Calculated properties

Calculations on NiRu₂B₂ (P4/mbm) with r2SCAN meta-GGA yield a ⟨ε_2^inter⟩ (800–2500 nm) of 57. With r2SCAN+U+rVV10, we obtain for CuRuO₄ (I4₁/a) a ⟨ε_2^inter⟩ (800–2500 nm) of 7.3. Calculations on Y2HfZrAs4 (P2/m) with r2SCAN meta-GGA yield a ⟨ε_2^inter⟩ (800–2500 nm) of 7.7. Calculations on Ti₂RuIr (P4/mmm) with r2SCAN meta-GGA yield a ⟨ε_2^inter⟩ (800–2500 nm) of 24. With r2SCAN meta-GGA, we obtain for Ba2Pt2Au (C2/c) a ⟨ε_2^inter⟩ (800–2500 nm) of 20. Calculations on Ti₃CTe₃ (P2₁/m) with r2SCAN meta-GGA yield a ⟨ε_2^inter⟩ (800–2500 nm) of 18. Calculations on Ta₃W (P2/m) with r2SCAN meta-GGA yield a ⟨ε_2^inter⟩ (800–2500 nm) of 22. With r2SCAN meta-GGA, we obtain for CrMn₂Co (P4/mmm) a ⟨ε_2^inter⟩ (800–2500 nm) of 31. With r2SCAN meta-GGA, we obtain for Ni2TaSn (P63/mmc) a ⟨ε_2^inter⟩ (800–2500 nm) of 20. With r2SCAN meta-GGA, we obtain for Co₃IrGa₄ (I4/mmm) a ⟨ε_2^inter⟩ (800–2500 nm) of 23. With r2SCAN meta-GGA, we obtain for Ag3Au4Sn (I4/mmm) a ⟨ε_2^inter⟩ (800–2500 nm) of 39. With r2SCAN meta-GGA, we obtain for Ca₃Rh₈B₆ (Fmmm) a ⟨ε_2^inter⟩ (800–2500 nm) of 25. With r2SCAN meta-GGA, we obtain for Sr2AuGa3 (P-6m2) a ⟨ε_2^inter⟩ (800–2500 nm) of 21. Calculations on Hf2Au3 (P4/nmm) with r2SCAN meta-GGA yield a ⟨ε_2^inter⟩ (800–2500 nm) of 25. With r2SCAN meta-GGA, we obtain for Y₂Ge₂Bi (P4/mbm) a ⟨ε_2^inter⟩ (800–2500 nm) of 45. Calculations on Sc₃Ru₅Si₂ (P4/mbm) with r2SCAN meta-GGA yield a ⟨ε_2^inter⟩ (800–2500 nm) of 28.